Simulation summary

ωB97X-D3(BJ) gives gaseous AlMe2(acac)⁻ (doublet, anion of: (acetylacetonato)dimethylaluminium) an Al–C distance (center to ligand) of 1.994 Å, an Al–O distance (center to ligand) of 1.797 Å, a ∠C–Al–C of 113 deg, an angle between the Al–C and Al–O bonds of 110 deg and a ∠O–Al–O of 102 deg.
r²SCAN+rVV10 with HSE06 band edges + a polaron self-interaction correction gives O on N's site in h-BN in P63/mmc (in the growth that favours it most, with chemical potentials relative to the elements of -4.17 eV for O and -2.61 eV for N) (remark: not checked against measurements) a charge-state 0 formation energy (EF at the VB maximum) of 2.70 eV.
RPBE//r²SCAN+rVV10 predicts that the etch step H2O2(g) → H2O (near the surface, with no covalent bond to it) + O (on a further Si and a further Si), with the surface's Si-Si parted (the first reaction of H2O2 near the Si-Ge back bond of (*Ge)2(*SiH)SiH; Ge in place of two of the site's Si neighbours) on Si(100)-(2×1):H with one H on each dimer atom (1.18 nm² cell) (remark: not checked against measurements) has an initial-state adsorption energy E_ads (negative values indicate binding) of 0.13 eV and a ΔE_rxn (separated reactants → product) of -3.98 eV.
rev-vdW-DF2 gives a single Sn-for-Si substitution 3.0 Å under the mixed Co–Si termination of CoSi(100) a z(Sn) − z(top atoms of clean surface) of -2.88 Å, a Sn displacement from the ideal lattice site of 0.10 Å, a Sn–Co nearest-neighbour distance of 2.43 Å, a Sn–Si nearest-neighbour distance of 2.75 Å, a net Bader charge of Sn of 0.50 e and a maximum relaxation distance of any host atom of 0.26 Å.
LAK + Landauer transport gives the asymmetric 19.1° tilt grain boundary about [0001], (2 -3 1 0)/(1 -1 0 0) in hcp Ru (remark: the same calculation in r2SCAN missed its lab check) an areal resistance of 0.686 fΩ m², a mean electron reflectivity seen from the (2 -3 1 0) grain of 50.4 %, a mean electron reflectivity seen from the (1 -1 0 0) grain of 48.9 % and an area-normalised Landauer conductance, G/A of 0.7231 ×10¹⁵ S/m².
r²SCAN+rVV10//rev-vdW-DF2 predicts that Al(CH₃)₃ adsorbed on Mo(110) already carrying 3.6 CH₃ adsorbates per square nanometre (1.12 nm² cell) (remark: the same calculation in rev-vdW-DF2 missed its lab check on clean surfaces; an adsorbed state may be short-lived) has an adsorption energy difference from the bare surface (positive if weaker) of 0.35 eV.
B3LYP-D4/C-PCM predicts that the intermediate in the aqueous oxidation of the Si-Si bond of SiH(OH)2-SiH3 (a cluster model of silicon) by HO2⁻ (3 further explicit waters, etchant at 1 mol/L, multistep oxidation; at this point: adduct) has a Si-Si bond distance (bond to the leaving group) of 2.379 Å.
rev-vdW-DF2 gives the N-terminated (10-11) surface of ε-phase TaN with a layer of adsorbed O atoms (1.12 nm² cell) (remark: the surface itself rearranges; at best metastable in rev-vdW-DF2; may be far too high, as forms that rebuild the surface were set aside) a φ (coverage 21.4 nm⁻²) of 6.40 eV and a mean net charge per adsorbate from Bader analysis, coverage 21.4 per nm² of -0.94 e.
DFT-r2SCAN predicts that polar o-ZrO₂ with 6.25% of the cations replaced by Y and 1.56% of the O sites left vacant as compensation (clamped to the polar phase's (001) plane at +1% biaxial strain, in its own lowest orientation, one quasi-random Zr30Y2O63 cell) (remark: not checked against measurements) has an energy relative to the polar orthorhombic Pca2_1 film of -5.2 meV per formula unit.
rev-vdW-DF2//r²SCAN+rVV10 predicts that the reaction [C4H10O3Si]H* + HfCp(NMe2)3 → [C4H10O3Si]Hf(C5H5)(NMe2)2* + HNMe2 (HfCp(NMe2)3 = (cyclopentadienyl)tris(dimethylamido)hafnium) at a full inhibitor layer of butyltrihydroxysilane (bound by Si(nBu)(OH)3 + NH2* → SiC4H11O3* + NH3; 3.4 per nm²), less one molecule per cell, on amorphous Si₃N₄ with surface densities of 4.3 NH₂ and 4.3 NH per nm² (1.16 nm² cell) (remark: not checked against measurements; its edge-sharing tetrahedra may be unusually reactive; one patch of a glass that a learned potential made; the reference layer relaxed to a lower form; the slab has a lower form) has an energy of the transition state with respect to the separated reactants of -0.97 eV, an activation energy from the adsorbed state of 0.15 eV, an E(adsorbed products) − E(separated reactants) of -1.58 eV and a ΔE_rxn (separated reactants → separated products) of -1.32 eV.
transition-state theory with Eckart tunneling on r²SCAN-D4//ωB97X-D3(BJ) predicts that the gas-phase reaction CH3CH2SH + cyclo[NHSiH2NHSiH2] → CH3CH2SSiH2NHSiH2NH2 (second reactant: a molecular model of a silazane ring of two Si; surface modeled: silicon nitride) (remark: not checked against measurements; a structure keeps a stray imaginary mode) has a log10 k_HPL at 100 °C (k in cm³/molecule/s) of -24.5, a log10 k_HPL at 200 °C (k in cm³/molecule/s) of -22.7, a log10 k_HPL at 300 °C (k in cm³/molecule/s) of -21.4 and a log10 k_HPL at 400 °C (k in cm³/molecule/s) of -20.5.
r²SCAN+rVV10//rev-vdW-DF2 gives SiF₃N(CH₃)₂/IrSi(011), Si-terminated, axes b < a < c (remark: the same calculation in rev-vdW-DF2 missed its lab check) an adsorption energy E_ads (negative = bound) of -1.27 eV and a formation energy referenced to gas-phase CH₄, NH₃, SiH₄, HF and H₂ of -3.92 eV.
ωB97M(2)//PBE0-D3(BJ) gives the gas-phase reaction Hf(NHtBu)(OMe)3 → Hf(NH2)(OMe)3 + Me2C=CH2 (remark: not checked against measurements) a single-step barrier height in enthalpy at 298 K of 292.1 kJ/mol.
ωB97M-V//ωB97X-D3(BJ) predicts that gaseous TaOCl3 (name: trichlorooxotantalum) has a Ta 5d character of the excess-electron orbital in the relaxed anion of 68 %, a Cl 3p character of the excess-electron orbital in the relaxed anion of 19 %, a Ta 6s character of the excess-electron orbital in the relaxed anion of 4 %, a fraction of the relaxed anion's excess-electron orbital outside the occupied free-atom shells of 7 % and an excess-electron orbital RMS radius (optimised anion) of 1.7 Å.
DFT-r2SCAN gives Re incorporated on the Sn sublattice in rutile tin(IV) oxide in P4$_{2}$/mnm (charge +3, atom: Sn with 6 O at 2.02 to 2.23 Å, 3.2 Å from the defect) a Sn Bader charge q (ground state) of 2.56 e and a change in Sn Bader charge relative to the perfect crystal of -0.02 e.
rev-vdW-DF2 predicts that a single Pd-for-Si substitution 2.5 Å under the mixed Ni–Si termination of NiSi(111) (axes b < a < c) has a z(Pd) − z(top atoms of clean surface) of -2.19 Å, a Pd displacement from the ideal lattice site of 0.30 Å, a Pd–Ni nearest-neighbour distance of 2.54 Å, a Pd–Si nearest-neighbour distance of 2.59 Å, a net Bader charge of Pd of -0.38 e and a maximum relaxation distance of any host atom of 0.76 Å.